HSE06 (relaxed in HSE06) + transition-state theory with r2SCAN prefactors predicts that H_i in a-In-Ga-Zn-O (In:Ga:Zn = 2:2:1) (model 6 (168 atoms/cell)) (remark: a learned potential made the glass; the activation energy is too high, to judge by measurements; corrected for the glass's own relaxation) has an activation energy for defect diffusion (charge +1, 100–400 °C) of 1.09 eV and a log₁₀(D₀ / cm² s⁻¹) for charge state +1, 100–400 °C of -1.8.
r2SCAN + transition-state theory gives interstitial H in amorphous In2O3 (in cells of 150 atoms) (model 1 (150 atoms/cell)) (remark: a learned potential made the glass; the activation energy is too high, to judge by measurements on In-Ga-Zn oxides) an activation energy for defect diffusion (charge +1, 100–400 °C) of 1.19 eV and a log₁₀(D₀ / cm² s⁻¹) for charge state +1, 100–400 °C of -1.6.
r2SCAN + transition-state theory gives interstitial H in amorphous Sn-Zn-O with an Sn/Zn atomic ratio of 1/2 (model 3 (154 atoms/cell)) (remark: a learned potential made the glass; the activation energy is too high, to judge by measurements on In-Ga-Zn oxides) an activation energy for defect diffusion (charge +1, 100–400 °C) of 1.09 eV and a log₁₀(D₀ / cm² s⁻¹) for charge state +1, 100–400 °C of -1.5.
r2SCAN + transition-state theory gives interstitial H in amorphous In-Ge-O with an In/Ge atomic ratio of 5/1 (model 3 (155 atoms/cell)) (remark: a learned potential made the glass; the activation energy is too high, to judge by measurements on In-Ga-Zn oxides) an activation energy for defect diffusion (charge +1, 100–400 °C) of 1.13 eV and a log₁₀(D₀ / cm² s⁻¹) for charge state +1, 100–400 °C of -1.3.